{"compound": "HfMnIr2", "space_group": "Pmmm", "system": "neutral Ir-on-Mn antisite, 32-atom cell", "method": "r²SCAN+rVV10", "density of states within about 0.4 eV of the Fermi level [states/eV per atom]": 0.387, "spin polarisation near the Fermi level [%]": 3.25, "net spin moment of the cell [μB]": 3.642, "largest spin moment on one atom [μB]": 3.921}
{"compound": "Ga₄ScTi₂", "space_group": "I4/mmm, #139", "system": "Sc_Ga×, 28 atoms per supercell", "method": "MS-PBEl", "density of states within about 0.4 eV of the Fermi level [states/eV per atom]": 0.786}
{"compound": "Ga₂In₄LaPd", "space_group": "P4/mmm, #123", "method": "PBEsol", "density of states within about 0.4 eV of the Fermi level [states/eV per atom]": 0.315}
{"compound": "Co₂La₆Rh", "space_group": "P-31m, #162", "system": "Zr_La, on 1 of 18 sublattice sites", "method": "r2SCAN", "density of states within about 0.4 eV of the Fermi level [states/eV per atom]": 0.933}
{"compound": "HfInRhRu", "space_group": "F-43m, #216", "method": "PBEsol", "density of states within about 0.4 eV of the Fermi level [states/eV per atom]": 0.191}
{"compound": "CrSc₆Te₂", "space_group": "P-62m, #189", "method": "HSE06", "density of states within about 0.4 eV of the Fermi level [states/eV per atom]": 0.544}
{"compound": "InPb₃Zr₅", "space_group": "P6₃/mcm, #193", "system": "Hg_In, on 1 of 4 sublattice sites", "method": "PBEsol", "density of states within about 0.4 eV of the Fermi level [states/eV per atom]": 0.697}
{"compound": "CGaTa₂ MAX phase", "space_group": "P6₃/mmc, #194", "system": "Pb_Ta, on 1 of 16 sublattice sites", "method": "r²SCAN+rVV10", "density of states within about 0.4 eV of the Fermi level [states/eV per atom]": 0.353}
{"compound": "AlCuNi₂", "space_group": "R-3m, #166", "system": "Si_Al, dopant: Si, 12.5%", "method": "PBEsol", "density of states within about 0.4 eV of the Fermi level [states/eV per atom]": 1.061}
{"compound": "SrPd6Sb4", "space_group": "P-6m2", "system": "Eu substituting for Sr, 1 in 6", "method": "r2SCAN", "density of states within about 0.4 eV of the Fermi level [states/eV per atom]": 0.475, "spin polarisation near the Fermi level [%]": 10.86, "net spin moment of the cell [μB]": 6.955, "largest spin moment on one atom [μB]": 6.484}
{"compound": "SrLaTeSe", "space_group": "R3m", "system": "neutral Se-on-Te antisite, 28-atom cell", "method": "r2SCAN", "density of states within about 0.4 eV of the Fermi level [states/eV per atom]": 0.470}
{"compound": "Al₈IrRh₂", "space_group": "P1, #1", "system": "Nᵢ×, 33 atoms per supercell", "method": "LDA", "density of states within about 0.4 eV of the Fermi level [states/eV per atom]": 0.302}
{"compound": "Ag₄CuLa₅", "space_group": "P4/mmm, #123", "method": "PBEsol", "density of states within about 0.4 eV of the Fermi level [states/eV per atom]": 1.071}
{"compound": "AlCoPu", "space_group": "P-62m, #189", "system": "Lu_Pu, on 1 of 9 sublattice sites", "method": "PBEsol", "remark": "doubtful", "density of states within about 0.4 eV of the Fermi level [states/eV per atom]": 1.948, "spin polarisation near the Fermi level [%]": 63.03, "net spin moment of the cell [μB]": 35.21, "largest spin moment on one atom [μB]": 4.460}
{"compound": "GeSi₃Sn₂", "space_group": "P3m1, #156", "system": "P_Sn (site 1 of 4), on 1 of 12 sublattice sites", "method": "LDA", "density of states within about 0.4 eV of the Fermi level [states/eV per atom]": 0.185}
{"compound": "Mg₅PtZn₄", "space_group": "P4/mmm, #123", "method": "r2SCAN", "remark": "doubtful", "density of states within about 0.4 eV of the Fermi level [states/eV per atom]": 0.250}